Calculated properties

At the CCSD(T)//ωB97X-D3(BJ) level, the gas-phase dissociation COBr2 → COBr + Br (remark: not checked against measurements) shows a bond dissociation energy at 0 K of 2.31 eV.
According to PBE0-D3(BJ)//ωB97X-D3(BJ), the dissociation of VH<sub>4</sub> into VH<sub>3</sub> and H in the gas phase (remark: not checked against measurements) has a bond dissociation energy at 0 K of 1.56 eV.
At the B2GP-PLYP-D3(BJ)//ωB97X-D3(BJ) level, the gas-phase dissociation AlH(OSiMe3) → AlH + OSiMe3 (remark: not checked against measurements) shows a bond dissociation energy at 0 K of 4.41 eV.
According to B2GP-PLYP-D3(BJ)//ωB97X-D3(BJ), the gas-phase dissociation MoOCl(NEtMe) → MoCl(NEtMe) + O (remark: not checked against measurements; a ground state's spin is unsure) has a bond dissociation energy at 0 K of 6.77 eV.
At the CCSD(T)//ωB97X-D3(BJ) level, the gas-phase dissociation ZnEt(OSiH3) → ZnEt + SiH3O (remark: not checked against measurements) shows a bond dissociation energy at 0 K of 4.84 eV.
At the PBE0-D3(BJ)//ωB97X-D3(BJ) level, the gas-phase dissociation Hacnac → acnac + H (parent molecule: 4-methylamino-3-penten-2-one, acnac: the neutral radical of the 4-methylamino-3-penten-2-onato ligand) (remark: not checked against measurements) shows a bond dissociation energy at 0 K of 4.01 eV.
According to PBE0-D3(BJ)//ωB97X-D3(BJ), the dissociation of GaOCl into GaCl and O in the gas phase (remark: not checked against measurements) has a bond dissociation energy at 0 K of 2.93 eV.
At the B2GP-PLYP-D3(BJ)//ωB97X-D3(BJ) level, the dissociation of SiH<sub>3</sub>O into Si(O)H<sub>2</sub> and H in the gas phase (parent molecule: siloxy radical) (remark: not checked against measurements) shows a bond dissociation energy at 0 K of 1.14 eV.
At the PBE0-D3(BJ)//ωB97X-D3(BJ) level, the dissociation of GeF<sub>3</sub>Br into GeF<sub>3</sub> and Br in the gas phase (remark: not checked against measurements) shows a bond dissociation energy at 0 K of 3.36 eV.
At the ωB97M-V//ωB97X-D3(BJ) level, the gas-phase dissociation n-C5H12 → nBu + CH3 (parent molecule: pentane) (remark: not checked against measurements) shows a bond dissociation energy at 0 K of 3.78 eV.
According to PBE0-D3(BJ)//ωB97X-D3(BJ), the gas-phase dissociation HfCp2Me → HfCp2 + CH3 (remark: not checked against measurements; a ground state's spin is unsure) has a bond dissociation energy at 0 K of 3.10 eV.
At the CCSD(T)//ωB97X-D3(BJ) level, the gas-phase dissociation CoMe → Co + CH3 (remark: not checked against measurements; spin-contaminated) shows a bond dissociation energy at 0 K of 2.55 eV.
According to CCSD(T)//ωB97X-D3(BJ), the dissociation of WCl<sub>2</sub>Br into WCl<sub>2</sub> and Br in the gas phase (remark: not checked against measurements; a ground state's spin is unsure) has a bond dissociation energy at 0 K of 3.75 eV.
At the ωB97M-V//ωB97X-D3(BJ) level, the gas-phase dissociation GaH2(NH2) → GaH(NH2) + H (remark: not checked against measurements) shows a bond dissociation energy at 0 K of 3.47 eV.
According to B2GP-PLYP-D3(BJ)//ωB97X-D3(BJ), the gas-phase dissociation Zn(NEtMe) → Zn + NEtMe (remark: not checked against measurements) has a bond dissociation energy at 0 K of 0.44 eV.
According to PBE0-D3(BJ)//ωB97X-D3(BJ), the gas-phase dissociation Mo(allyl)(CO)2 → Mo(CO)2 + allyl (remark: not checked against measurements; a ground state's spin is unsure) has a bond dissociation energy at 0 K of 2.92 eV.
According to PBE0-D3(BJ)//ωB97X-D3(BJ), the dissociation of C<sub>4</sub>H<sub>2</sub> into CHCCC and H in the gas phase (parent molecule: butadiyne) (remark: not checked against measurements) has a bond dissociation energy at 0 K of 5.47 eV.
According to B2GP-PLYP-D3(BJ)//ωB97X-D3(BJ), the gas-phase dissociation Ru(C4H6)(CO)2 → Ru(CO)2 + 1,3-C4H6 (ligand: butadiene) (remark: not checked against measurements) has a bond dissociation energy at 0 K of 2.79 eV.
According to ωB97M-V//ωB97X-D3(BJ), the gas-phase dissociation FeCp(OH) → Fe(OH) + Cp (remark: not checked against measurements; a ground state's spin is unsure) has a bond dissociation energy at 0 K of 3.73 eV.
According to PBE0-D3(BJ)//ωB97X-D3(BJ), the gas-phase dissociation RhCp(CO)2 → RhCp(CO) + CO (remark: not checked against measurements; a ground state's spin is unsure) has a bond dissociation energy at 0 K of 2.44 eV.
At the PBE0-D3(BJ)//ωB97X-D3(BJ) level, the gas-phase dissociation TiCpH → TiCp + H (remark: not checked against measurements; a ground state's spin is unsure) shows a bond dissociation energy at 0 K of 3.03 eV.
At the ωB97M-V//ωB97X-D3(BJ) level, the gas-phase dissociation SnMe2F2 → SnMeF2 + CH3 (remark: not checked against measurements) shows a bond dissociation energy at 0 K of 2.95 eV.
According to B2GP-PLYP-D3(BJ)//ωB97X-D3(BJ), the gas-phase dissociation TiF4(NCMe) → TiF3(NCMe) + F (NCMe: acetonitrile) (remark: not checked against measurements) has a bond dissociation energy at 0 K of 5.38 eV.
At the ωB97M-V//ωB97X-D3(BJ) level, the gas-phase dissociation SnMe2(OH)2 → SnMe(OH)2 + CH3 (remark: not checked against measurements) shows a bond dissociation energy at 0 K of 2.91 eV.